Simulation summary

We ran r2SCAN on Y₂Zr₆SO in Fm-3m, cubic and found that its formation energy is -0.9 eV per atom. When ordered Ge₀.₅Sn₀.₅Se₀.₂₅Te₀.₇₅ in C2/m, monoclinic is calculated with vdW-DF3-opt1 (remark: doubtful: it includes the strain energy of another functional's geometry), the formation energy is -0.2 eV per atom. We ran OFR2 on PdIn2F5 in P4/mmm (remark: doubtful: it includes the strain energy of another functional's geometry) and found that its formation energy is -1.5 eV per atom. When LiFeSe₂ in I4₁/amd, tetragonal is calculated with SevenNet-0 (machine-learned potential), the formation energy is -0.5 eV per atom. When MgLa₂FeSe₆ in R-3, rhombohedral is calculated with HSE06 (remark: doubtful: it includes the strain energy of another functional's geometry), the formation energy is -1.3 eV per atom. When WAlSe4 in Pmmm is calculated with PBEsol, the formation energy is -0.3 eV per atom. We ran LDA+SOC on Sr2Pd3AgBi4 in P-4m2 (remark: doubtful: it includes the strain energy of another functional's geometry) and found that its formation energy is -0.5 eV per atom. When PdCu₄ in Immm, orthorhombic is calculated with r2SCAN+SOC (remark: doubtful: it includes the strain energy of another functional's geometry), the formation energy is -0.1 eV per atom. We ran PBEsol on Li₂MgZrSeS₃ in Pm, monoclinic and found that its formation energy is -1.5 eV per atom. We ran PET-OMat-S (machine-learned potential) on Zr₃Pt₂NiSi₃ in P3m1, trigonal and found that its formation energy is -0.9 eV per atom. We ran PBEsol on PdMn₂B in Cmcm, orthorhombic (remark: not the ground state) and found that its formation energy is -0.1 eV per atom. We ran PBEsol on Ni2GaS4 in Fd-3m and found that its formation energy is -0.5 eV per atom.